First-principles data

compound	theory	remark	result
Zr5Si3 on Ga2AsSb(110)	r2SCAN with HSE06 band edges	this method failed a lab check: a barrier's change between two contacts on one III–V crystal; this method failed a lab check: a barrier's change between two nitrides or other such compounds on Si or Ge	Φ$_{Bn}$ 0.14 eV; Φ$_{Bp}$ 0.27 eV
B-terminated Mo$_2$B (001)–Mo (110) interface	r2SCAN+rVV10	-	separation work 5.28 J/m2; adhesion work (no more than twice the surface energy of the metal) 5.28 J/m2; contact angle (CA) 55 degrees; metal–substrate distance 1.51 Å